DFT results

DFT (r2SCAN) run on Pb2Cd2S3Se in Pmm2 finished: energy of formation = -0.57 eV/atom
TPSS run on TaNbPtCo3 in R3m (remark: doubtful: it includes the strain energy of another functional's geometry) finished: energy of formation = -0.23 eV/atom
HSE06+D3(BJ) run on 1T-TaS2 in P-3m1 finished: energy of formation = -1.25 eV/atom; vs experiment: TaS2 (hexagonal): formation enthalpy = -354 kJ/mol (298 K)
PBEsol+D3 run on Hg3S2Se in P-4m2, P-4m2 order with 44% unlike pairs (remark: doubtful: it includes the strain energy of another functional's geometry) finished: energy of formation = -0.26 eV/atom
DFT-PBEsol run on Na2CuPS4 in I-42m finished: energy of formation = -0.61 eV/atom
DFT (r2SCAN) run on Li3Sn in Fm-3m finished: energy of formation = -0.44 eV/atom
DFT-PBEsol run on Cu₂ZnGeS₃Te in P1, no. 1, P1 ordering, 42% unlike pairs finished: energy of formation = -0.36 eV/atom
SevenNet-0 (machine-learned potential) run on plutonium germanide PuGe₃ in P4/mmm, no. 123 finished: energy of formation = -0.29 eV/atom
SevenNet-0 (machine-learned potential) run on Zn2HfSiO6 in R3 finished: energy of formation = -2.36 eV/atom
DFT-PBEsol run on Li₂CuAsS₄ in Pc, no. 7 finished: energy of formation = -0.63 eV/atom
DFT-PBEsol run on intermetallic Co₂PdPtNi₈ in C2/m, no. 12 finished: energy of formation = 0.00 eV/atom
DFT-PBEsol run on Zn3AsCl2Br in Pm finished: energy of formation = -0.73 eV/atom
SevenNet-l3i5 (machine-learned potential) run on CdCu in P4/mmm finished: energy of formation = 0.07 eV/atom
vdW-DF run on zinc germanide Zn₃Ge in Immm, no. 71 (remark: doubtful: it includes the strain energy of another functional's geometry) finished: energy of formation = 0.19 eV/atom
DFT-PBEsol run on zirconium molybdenum germanide ZrMoGe₄ in F222, no. 22 finished: energy of formation = -0.37 eV/atom
DFT-PBEsol run on Ga5N3As2 in R3m finished: energy of formation = -0.17 eV/atom
vdW-DF-cx run on LaMoSbO₆ in P312, no. 149 finished: energy of formation = -2.40 eV/atom
DFT-PBEsol run on titanium niobium carbide TiNb₄C₄ in I4/m, no. 87 finished: energy of formation = -0.72 eV/atom
DFT (r2SCAN) run on ruthenium aluminum silicide Ru₁₂AlSi₃ in P4/mmm, no. 123 finished: energy of formation = 0.05 eV/atom
hybrid DFT (HSE06) run on cobalt silicide Co₃Si in Pm3̄m, no. 221 finished: energy of formation = -0.33 eV/atom
r2SCAN+D3(BJ) run on VSSe in Cm, no. 8, in the ferromagnetic phase finished: energy of formation = -0.97 eV/atom
RPA@r2SCAN run on CsBrF₂ in R3̄m, no. 166 (remark: doubtful: it includes the strain energy of another functional's geometry) finished: energy of formation = -1.86 eV/atom
hybrid DFT (HSE06) run on SrAg₂GeS₃Se in P2, no. 3 finished: energy of formation = -0.83 eV/atom
hybrid DFT (HSE06) run on intermetallic Nb₄W₂Mo₃ in P3̄m1, no. 164 (remark: doubtful: it includes the strain energy of another functional's geometry) finished: energy of formation = -0.11 eV/atom